DFT results

We ran DFT-PBE on RuCoSnAl in P4mm (-1% (001) biaxial strain) and found that its density of states within about 0.2 eV of the Fermi energy is 0.384 states/eV per atom, its spin polarisation in the vicinity of the Fermi level is 9.60 %, its maximum local spin moment is 0.476 μB, its strain-induced change in total energy is 2.870 meV atom⁻¹ and its mean in-plane normal stress in the tension-positive convention is -3.106 GPa.
We ran optB88-vdW on AlB3N2P2 in Pmm2 and found that its effective mass of electrons is 0.55 m₀.
When Cs2VPbI6 in Fm-3m is calculated with DFT-PBEsol, the computed band gap Eg is 0.51 eV.
When W3MoO12 in Cm (uniaxial [100] strain of -2.4%) is calculated with DFT-PBEsol, the cell volume per atom is 13.9 Å³ per atom.